Computed values

When lithium- and phosphorus-codoped wurtzite AlN, with 8.33% and 8.33% of cation sites occupied, respectively (fully relaxed, single Al40Li4P4N48 SQS) is calculated with DFT-PBEsol, the stiffened longitudinal acoustic velocity along c is 9.53 km/s.

We ran r²SCAN+rVV10 on La-doped wurtzite GaN with La on 8.33% of cation sites (film orientation (0001), -3% biaxial strain, Ga44La4N48 simulation cell, one quasi-random structure) (remark: not checked against measurements) and found that its stiffened longitudinal acoustic velocity along c is 7.71 km/s.

When beryllium- and germanium-codoped wurtzite AlN, with 12.5% and 12.5% of cation sites occupied, respectively (fully relaxed, single Al36Be6Ge6N48 SQS) is calculated with DFT (LDA), the stiffened longitudinal acoustic velocity along c is 10.29 km/s.

When lithium- and niobium-codoped wurtzite GaN, with 4.17% and 4.17% of cation sites occupied, respectively (fully relaxed, single Ga44Li2Nb2N48 SQS) is calculated with DFT-PBEsol (remark: not checked against measurements), the stiffened longitudinal acoustic velocity along c is 7.62 km/s.

When zinc- and hafnium-codoped wurtzite AlN, with 16.7% and 16.7% of cation sites occupied, respectively (film orientation (0001), +1% biaxial strain, Al32Zn8Hf8N48 simulation cell, one quasi-random structure) is calculated with DFT-PBEsol (remark: not checked against measurements), the stiffened longitudinal acoustic velocity along c is 7.15 km/s.

When strontium- and silicon-codoped wurtzite AlN, with 12.5% and 12.5% of cation sites occupied, respectively (fully relaxed, single Al36Sr6Si6N48 SQS) is calculated with DFT-HSE06, the stiffened longitudinal acoustic velocity along c is 9.62 km/s.

We ran DFT-r2SCAN on Zn-doped wurtzite BeO with Zn on 4.17% of cation sites (fully relaxed, single Be46Zn2O48 SQS) (remark: not checked against measurements) and found that its stiffened longitudinal acoustic velocity along c is 12.15 km/s.

When wurtzite AlN with Zn on 8.33% of the cation sites and Hf on 8.33% of the cation sites ((0001) film at +1% biaxial strain, one quasi-random Al40Zn4Hf4N48 cell) is calculated with DFT-PBEsol (remark: not checked against measurements), the stiffened longitudinal acoustic velocity along c is 8.51 km/s.

We ran DFT-HSE06 on wurtzite Al0.75Sc0.25N with Mg on 4.17% of the cation sites and Zr on 4.17% of the cation sites (stress-free, one quasi-random Al32Sc12Zr2Mg2N48 cell) and found that its stiffened longitudinal acoustic velocity along c is 8.89 km/s.

We ran DFT-r2SCAN on wurtzite AlN with Ca on 18.8% of the cation sites and compensating vacancies on 6.25% of the N sites (stress-free, one quasi-random Al39Ca9N45 cell) and found that its stiffened longitudinal acoustic velocity along c is 8.72 km/s.

We ran DFT (LDA) on wurtzite Al0.75Sc0.25N with Ga on 8.33% of the cation sites ((0001) film at +2% biaxial strain, one quasi-random Al32Sc12Ga4N48 cell) (remark: not checked against measurements) and found that its stiffened longitudinal acoustic velocity along c is 8.50 km/s.

When wurtzite Al0.83Sc0.17N with In on 12.5% of the cation sites (stress-free, one quasi-random Al34Sc8In6N48 cell) is calculated with r²SCAN+rVV10, the stiffened longitudinal acoustic velocity along c is 8.87 km/s.

We ran DFT-r2SCAN on zinc- and hafnium-codoped wurtzite GaN, with 16.7% and 16.7% of cation sites occupied, respectively (fully relaxed, single Ga32Zn8Hf8N48 SQS) (remark: not checked against measurements) and found that its stiffened longitudinal acoustic velocity along c is 6.48 km/s.

We ran r²SCAN+rVV10 on Sc-doped wurtzite AlN with Sc on 50% of cation sites (film orientation (0001), +1% biaxial strain, Al24Sc24N48 simulation cell, one quasi-random structure) (remark: not checked against measurements) and found that its stiffened longitudinal acoustic velocity along c is 7.97 km/s.

We ran DFT-PBEsol on Dy-doped wurtzite AlN with Dy on 4.17% of cation sites (fully relaxed, single Al46Dy2N48 SQS) and found that its stiffened longitudinal acoustic velocity along c is 9.95 km/s.

When magnesium- and silicon-codoped wurtzite AlN, with 8.33% and 8.33% of cation sites occupied, respectively (film orientation (0001), -2% biaxial strain, Al40Mg4Si4N48 simulation cell, one quasi-random structure) is calculated with DFT-r2SCAN (remark: not checked against measurements), the stiffened longitudinal acoustic velocity along c is 11.39 km/s.

We ran r²SCAN+rVV10 on magnesium- and titanium-codoped wurtzite AlN, with 12.5% and 12.5% of cation sites occupied, respectively (fully relaxed, single Al36Mg6Ti6N48 SQS) and found that its stiffened longitudinal acoustic velocity along c is 9.71 km/s.

We ran DFT (LDA) on calcium- and silicon-codoped wurtzite GaN, with 16.7% and 16.7% of cation sites occupied, respectively (film orientation (0001), -2% biaxial strain, Ga32Ca8Si8N48 simulation cell, one quasi-random structure) (remark: not checked against measurements) and found that its stiffened longitudinal acoustic velocity along c is 7.83 km/s.

We ran DFT-HSE06 on Dy-doped wurtzite GaN with Dy on 33.3% of cation sites (fully relaxed, single Ga32Dy16N48 SQS) (remark: not checked against measurements) and found that its stiffened longitudinal acoustic velocity along c is 5.85 km/s.

When calcium- and germanium-codoped wurtzite AlN, with 8.33% and 8.33% of cation sites occupied, respectively (fully relaxed, single Al40Ca4Ge4N48 SQS) is calculated with DFT-PBEsol, the stiffened longitudinal acoustic velocity along c is 9.76 km/s.

When wurtzite AlN doped with B (25% of all cation sites), with the dopants restricted to alternating c-planes (no external stress, supercell composition Al36B12N48) is calculated with DFT (LDA), the stiffened longitudinal acoustic velocity along c is 11.64 km/s.

When B-doped wurtzite Al0.75Sc0.25N with B on 12.5% of cation sites (fully relaxed, single Al30Sc12B6N48 SQS) is calculated with DFT (LDA), the stiffened longitudinal acoustic velocity along c is 9.06 km/s.

We ran DFT (LDA) on wurtzite AlN with Be on 18.8% of the cation sites and compensating vacancies on 6.25% of the N sites (stress-free, one quasi-random Al39Be9N45 cell) and found that its stiffened longitudinal acoustic velocity along c is 10.53 km/s.

When zinc- and titanium-codoped wurtzite GaN, with 12.5% and 12.5% of cation sites occupied, respectively (fully relaxed, single Ga36Zn6Ti6N48 SQS) is calculated with r²SCAN+rVV10 (remark: not checked against measurements), the stiffened longitudinal acoustic velocity along c is 7.65 km/s.

When In-doped wurtzite GaN with In on 16.7% of cation sites (film orientation (0001), -3% biaxial strain, Ga40In8N48 simulation cell, one quasi-random structure) is calculated with DFT-PBEsol (remark: not checked against measurements), the stiffened longitudinal acoustic velocity along c is 7.86 km/s.

When magnesium- and germanium-codoped wurtzite AlN, with 12.5% and 12.5% of cation sites occupied, respectively (fully relaxed, single Al36Mg6Ge6N48 SQS) is calculated with DFT-r2SCAN, the stiffened longitudinal acoustic velocity along c is 10.17 km/s.

We ran DFT (LDA) on Y-doped wurtzite GaN with Y on 4.17% of cation sites (fully relaxed, single Ga46Y2N48 SQS) (remark: not checked against measurements) and found that its stiffened longitudinal acoustic velocity along c is 7.82 km/s.

We ran DFT-PBEsol on wurtzite AlN with Mg on 16.7% of the cation sites and Si on 16.7% of the cation sites ((0001) film at +1% biaxial strain, one quasi-random Al32Mg8Si8N48 cell) (remark: not checked against measurements) and found that its stiffened longitudinal acoustic velocity along c is 10.17 km/s.

We ran r²SCAN+rVV10 on Be,O-codoped wurtzite Al0.75Sc0.25N with 2.08% of the cation sites occupied by Be and 2.08% of the anion sites by O (fully relaxed, single Al35Sc12BeN47O SQS) and found that its stiffened longitudinal acoustic velocity along c is 9.34 km/s.

When lithium- and hafnium-codoped wurtzite AlN, with 8.33% and 16.7% of cation sites occupied, respectively (fully relaxed, single Al36Hf8Li4N48 SQS) is calculated with DFT-HSE06, the stiffened longitudinal acoustic velocity along c is 7.68 km/s.

We ran r²SCAN+rVV10 on wurtzite AlN with In on 8.33% of the cation sites ((0001) film at -2% biaxial strain, one quasi-random Al44In4N48 cell) (remark: not checked against measurements) and found that its stiffened longitudinal acoustic velocity along c is 10.73 km/s.

We ran DFT-PBEsol on Mg-doped wurtzite ZnO with Mg on 16.7% of cation sites (fully relaxed, single Zn40Mg8O48 SQS) (remark: not checked against measurements) and found that its stiffened longitudinal acoustic velocity along c is 6.52 km/s.